DFT results

crystal, space group, theory, result
ZrCrRh2, Pmmm, PET-OMat-S (machine-learned potential), modulus of rigidity (Hill average) 64.24 GPa; E_Hill 170.4 GPa; highest zone-center phonon frequency of the computed cell 217.6 cm-1; Poisson's ratio (Voigt–Reuss–Hill average) 0.326; polycrystalline longitudinal sound velocity 5.231 km/s; polycrystalline shear wave velocity 2.656 km/s
BaRa2Al3Si3H3, R3, PBEsol, modulus of rigidity (Hill average) 38.88 GPa; E_Hill 93.42 GPa; C11 126.0 GPa; C12 31.11 GPa; C13 27.23 GPa
La4AsS3, R-3m, PET-OMat-S (machine-learned potential), modulus of rigidity (Hill average) 36.19 GPa; E_Hill 93.44 GPa; C11 122.3 GPa; C12 44.04 GPa; C13 59.07 GPa; C33 101.8 GPa
MnMoPtNi, Pmmm, MACE-MPA-0 (machine-learned potential), modulus of rigidity (Hill average) 104.4 GPa; E_Hill 267.6 GPa; Poisson's ratio (Voigt–Reuss–Hill average) 0.281; polycrystalline longitudinal sound velocity 5.262 km/s; polycrystalline shear wave velocity 2.902 km/s; elastic Debye temperature θD 403.8 K
Pb2Cd3Se3Te2, R3m, SevenNet-0 (machine-learned potential), modulus of rigidity (Hill average) 7.16 GPa; E_Hill 20.04 GPa; C11 43.62 GPa; C12 26.05 GPa; C13 26.32 GPa; C33 53.68 GPa
Nb3Rh, Pm-3n, PET-OMat-S (machine-learned potential), modulus of rigidity (Hill average) 93.40 GPa; E_Hill 242.6 GPa; C11 388.2 GPa; C12 106.6 GPa; C44 70.56 GPa; Poisson's ratio (Voigt–Reuss–Hill average) 0.298
NaCdI3, R-3, r2SCAN, modulus of rigidity (Hill average) 7.16 GPa; E_Hill 19.12 GPa; C11 30.71 GPa; C12 15.74 GPa; C13 13.54 GPa
Li2S, Pnma, r2SCAN, modulus of rigidity (Hill average) 24.31 GPa; E_Hill 61.13 GPa; ΔE relative to Fm-3m 58.98 meV per atom; Poisson's ratio (Voigt–Reuss–Hill average) 0.257; polycrystalline longitudinal sound velocity 6.521 km/s